When YCo3Ti2N4 (C2/m, #12) is calculated with r2SCAN, the volume is 11 Å3/atom.

We ran r²SCAN+rVV10 on rhombohedral holmium oxyfluoride and found that its density ρ is 8.76 g/cm^3 and its signed distance to the hull of all other phases (positive above) is -34 meV per atom. As measured, HoOF (phase not stated) has a density of 8.4 g/cm³.

We ran r2SCAN on SrMnBi2 (I4/mmm, #139) and found that its ΔE_f is -0.6 eV atom⁻¹.

We ran r2SCAN on Co4CuC4 (R3m, #160) and found that its ΔE_f is 0.1 eV atom⁻¹.

We ran a learned potential, on a structure that the potential relaxed and DFT didn't on FeInWO6 (P321, #150) and found that its V_MLIP (MLIP-relaxed geometry, not DFT-relaxed) is 11.26 Å3/atom, its MLFF formation energy E_form of the MLFF-optimised structure without DFT re-optimisation is -1.947 eV atom⁻¹ and its MLIP energy above competing phases (MLIP-relaxed structure, no DFT relaxation) is 59 meV per atom.

We ran r²SCAN+U on NaCr3O8 (C2/m, #12) and found that its volume is 13 Å3/atom.

We ran r²SCAN+rVV10 on PtIn2Te5 (R3m) and found that its ΔE_f is -0.4 eV atom⁻¹.

When Ba3Gd2O7 (I4/mmm, #139) is calculated with r2SCAN, the ΔE_f is -2.9 eV atom⁻¹.

We ran r²SCAN+rVV10 on CuPtS2 (P-3m1, #164) (non-spin-polarized) and found that its ΔE_f is -0.1 eV atom⁻¹.

When MgSc2O4 (P-1, #2) is calculated with r²SCAN+U, the computed energy band gap is 4.5 eV.

When Ba4Bi2O9 (P21/c, #14) is calculated with r2SCAN, the volume is 17 Å3/atom.

When K3Mn5Al2TiO16 (P1, #1) is calculated with r²SCAN+rVV10, the volume is 13 Å3/atom.